{"formula": "ordered Hf0.5Zr0.5O2", "sg": "Pc", "case": "complex of Ti at the Hf position and Sr at the Hf position, ordered alloy, lowest-energy configuration for each charge state", "xc": "DFT-HSE06", "remark": "not checked against measurements", "lowest principal value of the elastic dipole (positive if it expands the crystal) (charge -2, Fermi level at the valence band top) [eV]": 11.0, "middle principal value of the elastic dipole (positive if it expands the crystal) (charge -2, Fermi level at the valence band top) [eV]": 14.5, "highest principal value of the elastic dipole (positive if it expands the crystal) (charge -2, Fermi level at the valence band top) [eV]": 24.1}
{"formula": "Ni36Al24C40 in the amorphous state", "case": "quenched from the melt", "xc": "DFT-PBEsol", "remark": "some light atoms bonded to each other; not fully relaxed; a learned potential made the glass", "typical distance from Al to the nearest Al [Å]": 2.79, "typical distance from Al to the nearest Ni [Å]": 2.39, "typical distance from Al to the nearest C [Å]": 2.05, "typical distance from Ni to the nearest Ni [Å]": 2.47, "typical distance from Ni to the nearest C [Å]": 1.90, "typical distance from C to the nearest C [Å]": 1.38}